Computed values

| compound | symmetry | case | method | result |
|---|---|---|---|---|
| Ru3Cu3Al2 | R-3m | neutral Ru-on-Al antisite, 32-atom cell | DFT (LDA) | largest displacement of a host atom 0.195 Å |
| Pb3S2Se | P-3m1 | (11-20) surface, 4.3 Å film | DFT-HSE06 | calculated minimum direct band gap 2.532 eV |